Calculated properties

PET-OMat-S (machine-learned potential) gives NiPt2Ru5 (space group I4/mmm) an energy of formation of 0.12 eV per atom.
r²SCAN+D3(BJ)-ATM+SOC gives At2CsKSe6 (space group R3) (remark: doubtful: it includes the strain energy of another functional's geometry) an energy of formation of -0.31 eV per atom.